First-principles data

AgH₃NI [P2₁/m, #11] by r²SCAN → mean interatomic distance between iodine and its 4 nearest neighbouring atoms 2.850 angstrom